Computed values

| crystal | space group | system | functional | remark | result |
|---|---|---|---|---|---|
| InCl3 + SiH2I2 → InCl2I + SiH2ClI (gas-phase ligand exchange) | - | - | transition-state theory with Eckart tunneling on ωB97M-V//ωB97X-D3(BJ) | not checked against measurements | log10 of the rate constant in cm³ molecule⁻¹ s⁻¹ (100 °C, high-pressure limit) -18.6; log10 of the rate constant in cm³ molecule⁻¹ s⁻¹ (200 °C, high-pressure limit) -17.9; log10 of the rate constant in cm³ molecule⁻¹ s⁻¹ (300 °C, high-pressure limit) -17.3; log10 of the rate constant in cm³ molecule⁻¹ s⁻¹ (400 °C, high-pressure limit) -17.0 |
| conversion of adsorbed N2O to adsorbed NO plus adsorbed nitrogen on Ru(0001) covered beforehand by 0.6 p-cymene per nm² | - | 1.59 nm² cell, cymene: p-cymene | rev-vdW-DF2 | not checked against measurements | reaction energy (each species adsorbed separately) -2.25 eV |
| TiSi2O6 in the amorphous state | - | one CO2 molecule, at one cell's lowest site, centred 2.98 Å from the nearest atom of the undisturbed glass, closest contact O to Ti 2.88 Å | r2SCAN+rVV10 | not checked against measurements; a learned potential made the glass; for the intact gas, which may also react with the glass | solution energy (from the free gas, negative if bound) -0.55 eV; zero-point correction to the solution energy 0.02 eV |
| N on O's site with added H near the interface of amorphous HfO2 on amorphous InGaZn4O7 | - | 2.7 Å into the amorphous InGaZn4O7 from interface 1 | DFT-HSE06 | one site in one model; includes a wider rearrangement of the stack; an unsure charge correction; its depth differs with its charge; the passivant doesn't stay bonded at the defect; not checked against measurements | binding energy (positive if bound) relative to interstitial H 5.8 Å into the amorphous InGaZn4O7 (Fermi level at the VBM of amorphous InGaZn4O7) 0.09 eV; binding energy (positive if bound) relative to interstitial H 5.8 Å into the amorphous InGaZn4O7 (Fermi level at mid-gap of amorphous InGaZn4O7) 0.78 eV |
| t-PbZr0.5Ti0.5O3(001) (space group P4mm) between TiN(001) electrodes in short circuit | - | 17 cation planes thick, ending in PbO, ordered alloy, rock-salt TiN strained to fit the film, abrupt single-domain model | PBEsol on r2SCAN+rVV10 geometries | not checked against measurements; the electrode is strained by up to 5.5%; sensitive to spin; a band edge is near the Fermi level in r2SCAN+rVV10, so carriers may spill into the film | out-of-plane electric field in the film (negative if it opposes the polarization) 1.3 MV/cm |
| a-InGaZnO4 at a low density of 4.75 g/cm³ | - | Ga atom (bonded to 4 O; 3.93 Å from the defect) at an O vacancy (charge 0; the missing O was bonded to 2 In and 1 Ga; nearest metals Ga at 1.4 Å, In at 2.0 Å, In at 2.0 Å, Ga at 3.1 Å and Zn at 3.1 Å) | HSE06 on r2SCAN geometries | such values missed their lab check; a learned potential made the glass | quadrupole coupling C_Q of ⁷¹Ga 13.3 MHz |
| indium gallium oxide (amorphous, 1 In per 5 Ga) | - | Ga atom (with a share of the trapped electrons; neighbours O at 1.94, 1.95, 1.99 and 2.14 Å; nearest metal Ga at 2.44 Å; 1.71 Å from the defect) at an O vacancy with one H 3.0 Å away (charge -1; as H on metal; the missing O was bonded to 3 Ga; the metals nearest to the vacant site are Ga at 1.4 Å, Ga at 1.7 Å, Ga at 2.2 Å, Ga at 3.5 Å and Ga at 3.5 Å) | HSE06 ΔSCF on r2SCAN geometries | not checked against measurements; a learned potential made the glass; metals trap two of the electrons, and in HSE06 such forms are almost never as stable as charge +1; includes a lasting rearrangement of the glass; without the cell's charged background, about 0.2 eV higher per unit of positive charge | core-level Ga 2p binding-energy shift (relative to its element's mean in the defect-free film) -0.59 eV |
| monoclinic HfO2 | No. 14 | Cu interstitial paired with a substitutional Sr impurity at the Hf site, charge +2, spin 1/2, about C1 symmetry, nucleus: Sr with 7 O at 2.28 to 2.53 Å, part of the defect, 2.37 Å from the atom with the most spin | PBEsol on HSE06 geometries | the isotropic part lacks core polarization | isotropic ⁸⁷Sr hyperfine coupling a -13.6 MHz; axial ⁸⁷Sr hyperfine coupling b (A∥ = a + 2b) -5.99 MHz |